Simulation summary

BeAl2SiN4 [I-4]
functional: DFT-r2SCAN
density: 3.26 g/cm³
energy above competing phases: 39 meV/atom
cohesive energy: 5.83 eV/atom

Mg1 O6 Sr2 Te1 [R3̄m]
functional: DFT-r2SCAN
density: 5.41 g/cm³
energy above competing phases: 79 meV/atom
cohesive energy: 4.93 eV/atom

Al1 Cu1 Mg2 Se4 [I4̄2m]
functional: DFT-r2SCAN
density: 3.95 g/cm³
energy above competing phases: 18 meV/atom
cohesive energy: 3.72 eV/atom

Ga1 Nb1 O12 Sb1 Sc1 Ti2 [Cmm2], no spin
functional: DFT-r2SCAN
density: 5.17 g/cm³
cohesive energy: 6.09 eV/atom

B4 Mg1 Y1 [Cmmm]
functional: DFT-r2SCAN
density: 4.01 g/cm³
energy above competing phases: 87 meV/atom
cohesive energy: 5.56 eV/atom
states at Fermi level: 0.13 per eV per atom

Be1 Rb2 Sn1 Te4 [Fddd]
functional: r2SCAN+rVV10
density: 4.37 g/cm³
energy above competing phases: 80 meV/atom
cohesive energy: 3.03 eV/atom

Ag3 Ge3 P6 Sn2 [I4̄3m]
functional: r2SCAN+rVV10
density: 5.55 g/cm³
energy above competing phases: -18 meV/atom
cohesive energy: 3.64 eV/atom

Cr₂AlB₂ MAB phase
functional: DFT-PBEsol
density: 5.48 g/cm³
energy above competing phases: -11 meV/atom
states at Fermi level: 0.45 per eV per atom